[PBEsol] Sr2MgOsO6 (space group Fm-3m): net magnetization = 0.17 μB per atom
[r2SCAN] wurtzite ZnSe (space group P63mc): density ρ = 5.269 g/cm^3, average nearest-neighbor distance = 2.453 Å, cell length a = 3.999 Å, lattice parameter c = 6.571 Å, mean distance between the selenium site and the 4 closest atoms = 2.454 Å; vs experiment: density 5.266 g/cm³ (wurtzite), a = 3.98, c = 6.53 Å (wurtzite)